formula, symmetry, system, functional, remark, result
MoW2N3, P-62c, +2% biaxial strain in the (11-20) plane, vdW-DF, -, mean density of states in a window of roughly ±0.4 eV centred on EF 0.460 states/eV per atom
Cs2Rb2NBr, No. 6, on the lattice of Cs2Rb2NCl, WC, doubtful, mean density of states in a window of roughly ±0.4 eV centred on EF 0.234 states/eV per atom
Ta4Co6RhCu, No. 8, "-2.4% biaxial strain in the (100) plane, other dimensions held", PBEsol, -, mean density of states in a window of roughly ±0.4 eV centred on EF 1.203 states/eV per atom; electron spin polarization in an energy window around EF -6.93 %; maximum site-projected spin moment 0.781 μB; total energy per atom referenced to zero strain 29.67 meV/atom; mean in-plane normal stress in the tension-positive convention -16.51 GPa
Zr5HfN6, No. 47, -, PBEsol, -, mean density of states in a window of roughly ±0.4 eV centred on EF 0.309 states/eV per atom
NbWTa2S3Te3Se2, No. 156, -, rVV10, -, mean density of states in a window of roughly ±0.4 eV centred on EF 0.633 states/eV per atom
ordered NiSi0.25Ge0.75, No. 31, -, LDA, -, mean density of states in a window of roughly ±0.4 eV centred on EF 0.286 states/eV per atom
RuPtCu2Al8, No. 21, -2.25% biaxial strain in the (001) plane, LDA, -, mean density of states in a window of roughly ±0.4 eV centred on EF 0.401 states/eV per atom; total energy per atom referenced to zero strain 10.89 meV/atom; mean in-plane normal stress in the tension-positive convention -5.793 GPa
SnMo3S8, Imm2, -, GFN1-xTB (tight binding), doubtful: it relaxed to a cell whose proportions differ from the given one's by over 8%, mean density of states in a window of roughly ±0.4 eV centred on EF 0.179 states/eV per atom
Fe7Co4Ni3, No. 6, +1.5% shear strain between [001] and [010], PBEsol, -, mean density of states in a window of roughly ±0.4 eV centred on EF 1.127 states/eV per atom; electron spin polarization in an energy window around EF -28.05 %; maximum site-projected spin moment 2.529 μB; total energy per atom referenced to zero strain 0.987 meV/atom; τ_shear 1.954 GPa
K2AgF4, No. 65, -, r2SCAN+D3(BJ), doubtful: it relaxed to a cell whose proportions differ from the given one's by over 8%, mean density of states in a window of roughly ±0.4 eV centred on EF 0.486 states/eV per atom
Ca3Au8, No. 229, at 1.5 GPa, PBEsol, -, mean density of states in a window of roughly ±0.4 eV centred on EF 0.411 states/eV per atom
Hf2TiVO8, No. 3, "+2.4% uniaxial strain along [010], other dimensions held", PBEsol, doubtful, mean density of states in a window of roughly ±0.4 eV centred on EF 0.279 states/eV per atom; electron spin polarization in an energy window around EF 97.62 %
TaNbC, P3m1, P3m1 order with 33% unlike pairs, PBE, -, mean density of states in a window of roughly ±0.4 eV centred on EF 0.375 states/eV per atom
WSeO6, No. 191, -, PBEsol, doubtful, mean density of states in a window of roughly ±0.4 eV centred on EF 0.235 states/eV per atom
LaPrZn6Si4, No. 191, -1.2% biaxial strain in the (0001) plane, r²SCAN, -, mean density of states in a window of roughly ±0.4 eV centred on EF 0.581 states/eV per atom; electron spin polarization in an energy window around EF 27.49 %; maximum site-projected spin moment 2.279 μB
TaW2SnSe3S5, P3m1, -, PBE, -, mean density of states in a window of roughly ±0.4 eV centred on EF 0.323 states/eV per atom